First-principles data

- TlSe-type InTe, -2.25% [110] uniaxial strain: PBE energy difference ΔE with respect to the unstrained lattice 1.990 meV atom⁻¹, uniaxial stress σ (positive in tension) -0.736 GPa
- trigonal Nb$_2$TaC$_3$ [P$\bar{3}$m1], (0001)-plane biaxial strain: -1.6%: MACE-MPA-0 (machine-learned potential) energy difference ΔE with respect to the unstrained lattice 11.05 meV atom⁻¹, mean in-plane stress σ$_∥$ (positive = tensile) -9.906 GPa
- orthorhombic Nb$_2$O$_5$ [Pmm2], +4.5% biaxial strain in (001), no Poisson relaxation: PET-MAD-S 1.6 (machine-learned potential) energy difference ΔE with respect to the unstrained lattice 57.92 meV atom⁻¹, mean in-plane stress σ$_∥$ (positive = tensile) 15.50 GPa
- rhombohedral ordered Sn$_{0.5}$Ge$_{0.5}$ [R$\bar{3}$m], (0001)-plane biaxial strain: +1%: GFN1-xTB (tight binding) energy difference ΔE with respect to the unstrained lattice 1.570 meV atom⁻¹, mean in-plane stress σ$_∥$ (positive = tensile) 0.773 GPa
- rhombohedral ordered In$_{0.25}$Al$_{0.75}$P [R3m], +1.5% biaxial strain in (10$\bar{1}$0), no Poisson relaxation: PET-MAD-S 1.6+D3(BJ) (machine-learned potential) energy difference ΔE with respect to the unstrained lattice 5.587 meV atom⁻¹, mean in-plane stress σ$_∥$ (positive = tensile) 2.678 GPa
- YSc2In2N5 [R3m], -0.75% uniaxial strain along [11-20]: PET-OMAD-S (machine-learned potential) energy difference ΔE with respect to the unstrained lattice 0.639 meV atom⁻¹, uniaxial stress σ (positive in tension) -2.198 GPa
- In2PAs [P-4m2], -0.8% biaxial strain in the (110) plane: PET-MAD-S 1.6+D3(BJ) (machine-learned potential) energy difference ΔE with respect to the unstrained lattice 0.814 meV atom⁻¹, mean in-plane stress σ$_∥$ (positive = tensile) -0.602 GPa
- CsCl-type FeCo, (001)-plane biaxial strain: -2%: EAM (force field) energy difference ΔE with respect to the unstrained lattice 3.545 meV atom⁻¹, mean in-plane stress σ$_∥$ (positive = tensile) -2.424 GPa
- rhombohedral Al$_2$Ga$_3$N$_2$As$_3$ [R3m], -0.75% [0001] uniaxial strain: MACE-MPA-0 (machine-learned potential) energy difference ΔE with respect to the unstrained lattice 0.458 meV atom⁻¹, uniaxial stress σ (positive in tension) -1.079 GPa
- orthorhombic ordered W$_{0.5}$Mo$_{0.5}$Se$_2$ [Pmma], (001)-plane biaxial strain: +1%: PET-OMAD-S+D3(BJ) (machine-learned potential) energy difference ΔE with respect to the unstrained lattice 1.798 meV atom⁻¹, mean in-plane stress σ$_∥$ (positive = tensile) 1.495 GPa
- W3MoO12 [Pmm2], +3% uniaxial strain along [010], other dimensions held: PBEsol (remark: doubtful) energy difference ΔE with respect to the unstrained lattice 12.68 meV atom⁻¹
- Co3NiSi8 [R-3m], -1% biaxial strain in the (0001) plane: MACE-MPA-0 (machine-learned potential) energy difference ΔE with respect to the unstrained lattice 3.015 meV atom⁻¹, mean in-plane stress σ$_∥$ (positive = tensile) -3.718 GPa
- rhombohedral ordered Ga$_{0.5}$Al$_{0.5}$As$_{0.5}$Sb$_{0.5}$ [R3m], +2% biaxial strain in (10$\bar{1}$0), no Poisson relaxation: PBEsol energy difference ΔE with respect to the unstrained lattice 8.830 meV atom⁻¹, mean in-plane stress σ$_∥$ (positive = tensile) 2.725 GPa
- tetragonal NbVCN [P4/mmm], (001)-plane biaxial strain: -2.4%: PET-OMAD-S (machine-learned potential) energy difference ΔE with respect to the unstrained lattice 27.62 meV atom⁻¹, mean in-plane stress σ$_∥$ (positive = tensile) -20.53 GPa
- rhombohedral Ga$_2$In$_5$P$_4$As$_3$ [R3m], (11$\bar{2}$0)-plane biaxial strain: +2%: GFN1-xTB (tight binding) energy difference ΔE with respect to the unstrained lattice 6.778 meV atom⁻¹, mean in-plane stress σ$_∥$ (positive = tensile) 2.150 GPa
- ZnTe [F-43m], -2% biaxial strain in the (110) plane: PBEsol+D3(BJ) energy difference ΔE with respect to the unstrained lattice 7.533 meV atom⁻¹, mean in-plane stress σ$_∥$ (positive = tensile) -2.096 GPa
- orthorhombic Sn$_2$CuPt [Pnnm], (001)-plane biaxial strain: -3%: PET-OMAD-S (machine-learned potential) energy difference ΔE with respect to the unstrained lattice 18.43 meV atom⁻¹, mean in-plane stress σ$_∥$ (positive = tensile) -5.335 GPa
- orthorhombic ordered BaZr$_{0.5}$Ti$_{0.5}$O$_3$ [Pmm2], (010)-plane biaxial strain: +0.5%: PBE energy difference ΔE with respect to the unstrained lattice 0.428 meV atom⁻¹, mean in-plane stress σ$_∥$ (positive = tensile) 1.215 GPa
- orthorhombic ordered Hf$_{0.5}$Ti$_{0.5}$Si$_2$ [Amm2], -1.5% [001] uniaxial strain: PBE energy difference ΔE with respect to the unstrained lattice 1.735 meV atom⁻¹, uniaxial stress σ (positive in tension) -2.306 GPa
- HfZrO3Te, sheet, +2% uniaxial strain along a shortest lattice vector, other dimensions held: PBEsol energy difference ΔE with respect to the unstrained lattice 3.632 meV atom⁻¹, uniaxial stress (tension positive) 2.906 N/m
- tetragonal Al$_2$GaYN$_4$ [P$\bar{4}$2m], [110], [001] shear strain component = +5.4%: PET-MAD-S 1.6 (machine-learned potential) energy difference ΔE with respect to the unstrained lattice 10.62 meV atom⁻¹, shear stress σ$_s$ 4.991 GPa
- orthorhombic Co$_3$Ir$_2$ [Immm], (001)-plane biaxial strain: -2.25%: CHGNet 0.3.0 (machine-learned potential) energy difference ΔE with respect to the unstrained lattice 12.34 meV atom⁻¹, mean in-plane stress σ$_∥$ (positive = tensile) -6.593 GPa
- tetragonal Sn$_4$PbSe$_5$ [I4/mmm], +2.4% strain along [100], no Poisson relaxation: PBE energy difference ΔE with respect to the unstrained lattice 3.963 meV atom⁻¹, uniaxial stress σ (positive in tension) 1.819 GPa
- trigonal ordered Mg$_{0.25}$Cd$_{0.375}$Zn$_{0.375}$O [P3m1], -2.4% [0001] uniaxial strain: MACE-MPA-0 (machine-learned potential) energy difference ΔE with respect to the unstrained lattice 2.669 meV atom⁻¹, uniaxial stress σ (positive in tension) -2.441 GPa